Relaxed structures from a DFT study of Ca on Al's site next to interstitial H in Al2O3 (R-3c)

They can include metastable forms and reference structures, such as a clean host or a free molecule. Learned potentials proposed many of the starting structures, and made any amorphous part.

A periodic cell (Al75CaHO114), relaxed in r2SCAN:
191
Lattice="4.7594 10.9914 -4.332 7.1392 -9.6175 -4.332 -11.8986 -1.3739 -4.332" pbc="T T T"
O -0.724 -1.496 -11.906
O 1.667 0.093 -11.896
O -0.908 1.335 -11.844
Al 0.014 -0.026 -11.05
Al -0.001 -2.749 -10.586
Al -2.367 1.364 -10.581
Al 2.377 1.366 -10.583
O 3.086 -2.841 -9.78
O 5.487 -1.267 -9.751
O -4.025 1.273 -9.758
O -1.654 2.862 -9.758
O -3.838 4.12 -9.758
O 0.909 4.126 -9.762
O -1.655 5.383 -9.755
O -1.649 -5.382 -9.75
O -3.8 -4.094 -9.742
O 0.907 -4.114 -9.75
O -1.64 -2.849 -9.741
O -4.027 -1.25 -9.748
O 0.728 -1.265 -9.741
O -1.458 -0.009 -9.727
O 3.305 0.003 -9.748
O 0.733 1.255 -9.736
O 5.487 1.253 -9.749
O 3.084 2.852 -9.744
Al -4.71 -5.462 -8.89
Al -0.003 -5.494 -8.906
Al -2.381 -1.372 -8.899
Al 2.381 -1.366 -8.909
Al 7.136 -1.345 -8.909
Al -0.002 2.748 -8.933
Al 4.731 2.727 -8.912
Al -4.767 2.75 -8.918
Al -2.378 6.87 -8.911
Al -4.749 -8.294 -8.355
Al -2.367 -4.105 -8.419
Al 2.353 -4.091 -8.431
Al -4.757 0.004 -8.426
Al -0.004 -0.003 -8.414
Al 4.759 0.002 -8.425
Al 9.528 -0.021 -8.42
Al -2.385 4.123 -8.434
Al 2.376 4.124 -8.427
Al -4.756 8.231 -8.423
O 4.032 -4.154 -7.693
O -0.914 -9.62 -7.582
O -3.101 -8.367 -7.571
O -5.501 -6.758 -7.611
O -0.745 -6.757 -7.594
O -3.297 -5.491 -7.584
O 1.431 -5.486 -7.602
O -0.738 -4.227 -7.576
O -3.104 -2.627 -7.576
O 1.638 -2.624 -7.58
O 6.424 -2.622 -7.602
O -5.675 -1.36 -7.574
O -0.923 -1.368 -7.568
O 3.831 -1.358 -7.589
O 8.599 -1.372 -7.581
O -3.109 -0.108 -7.585
O 1.646 -0.106 -7.58
O 6.416 -0.099 -7.594
O -5.492 1.489 -7.59
O -0.738 1.49 -7.586
O 4.026 1.484 -7.584
O 8.792 1.475 -7.581
O 1.454 2.744 -7.594
O 6.208 2.747 -7.584
O -3.3 2.752 -7.588
O -5.494 4.01 -7.596
O -0.729 4.009 -7.602
O 4.013 4.007 -7.573
O 8.796 4.02 -7.625
O -7.871 5.603 -7.576
O -3.109 5.604 -7.587
O 1.644 5.605 -7.585
O -5.685 6.864 -7.588
O -0.924 6.867 -7.585
O -3.104 8.127 -7.586
O -5.468 -4.209 -7.537
Al -7.148 -6.868 -6.751
Al 2.35 -6.863 -6.762
Al 4.765 -2.727 -6.76
Al -4.769 5.498 -6.754
Al -0.01 5.491 -6.767
Al -2.381 -6.871 -6.74
Al -4.749 -2.731 -6.727
Al -0.01 -2.744 -6.731
Al 9.523 -2.74 -6.732
Al -7.14 1.37 -6.741
Al -2.39 1.375 -6.747
Al 2.38 1.372 -6.741
Al 7.136 1.382 -6.742
Al 4.74 5.494 -6.728
Al -2.375 9.612 -6.741
Al 2.378 -9.607 -6.263
Al -4.766 -5.476 -6.254
Al -0.009 -5.501 -6.25
Al -7.127 -1.379 -6.26
Al -2.38 -1.363 -6.253
Al 2.379 -1.375 -6.257
Al -4.774 2.741 -6.275
Al 0.009 2.739 -6.318
Al -9.508 2.752 -6.255
Al 4.756 2.755 -6.262
Al -2.387 6.867 -6.258
Al 2.381 6.87 -6.264
Al 7.123 6.858 -6.258
Al 7.137 -1.362 -6.247
Ca 4.758 -5.522 -6.003
O -3.839 1.362 -5.453
O -4.078 4.246 -5.458
O 3.122 -8.122 -5.433
O 0.833 -6.929 -5.438
O -1.664 -5.608 -5.416
O 2.796 -5.619 -5.378
O 7.871 -5.62 -5.416
O -8.784 -4.028 -5.427
O -4.026 -4.006 -5.403
O 0.681 -3.99 -5.407
O 5.64 -3.748 -5.392
O 3.305 -2.757 -5.432
O -6.211 -2.743 -5.407
O -1.475 -2.733 -5.406
O -8.765 -1.51 -5.412
O -4.028 -1.48 -5.413
O 0.726 -1.479 -5.413
O 5.481 -1.385 -5.438
O -6.411 0.112 -5.421
O -1.649 0.128 -5.415
O 3.1 0.118 -5.417
O -8.59 1.371 -5.414
O 0.915 1.384 -5.421
O 5.685 1.398 -5.416
O -6.414 2.636 -5.423
O 3.107 2.633 -5.417
O -1.629 2.675 -5.405
O 0.743 4.228 -5.44
O 5.476 4.231 -5.41
O -1.451 5.483 -5.418
O 3.292 5.494 -5.414
O 0.729 6.774 -5.43
O 5.477 6.757 -5.405
O 3.107 8.337 -5.41
O 0.921 9.624 -5.42
O 5.875 -7.139 -5.341
Al 4.763 -8.307 -4.553
Al -2.383 -4.119 -4.574
Al 2.328 -4.097 -4.563
Al -9.468 -0.029 -4.563
Al -4.762 0.004 -4.581
Al 0.003 0.004 -4.573
Al 4.758 0.033 -4.579
Al 2.39 4.113 -4.575
Al -2.506 4.154 -4.582
Al 4.759 8.234 -4.568
Al 2.324 -6.859 -4.097
Al -4.76 -2.745 -4.087
Al -0.019 -2.743 -4.09
Al 4.797 -2.71 -4.101
Al -7.14 1.38 -4.094
Al -2.39 1.37 -4.094
Al 2.383 1.362 -4.095
H -0.532 3.439 -4.147
Al 4.755 5.496 -4.089
Al 0.05 5.577 -4.145
O -3.182 2.83 -3.366
O -0.746 4.01 -3.38
O 3.847 -4.132 -3.296
O 1.643 -2.858 -3.251
O 4.039 -1.258 -3.253
O -3.3 -0.004 -3.254
O 1.466 -0.018 -3.259
O -5.497 1.255 -3.261
O 4.031 1.264 -3.252
O 1.655 5.391 -3.257
O 1.617 -5.381 -3.201
O -0.934 -4.122 -3.246
O -3.113 -2.859 -3.244
O -5.487 -1.263 -3.25
O -0.733 -1.267 -3.244
O -0.71 1.255 -3.249
O 1.666 2.841 -3.241
O 3.834 4.12 -3.249
Al -2.386 -1.378 -2.404
Al 2.395 -1.383 -2.411
Al 0.102 2.621 -2.277
Al 0.011 -0.046 -1.916
O 0.934 -1.398 -1.082
O -1.641 -0.162 -1.072
O 0.839 1.396 -1.08
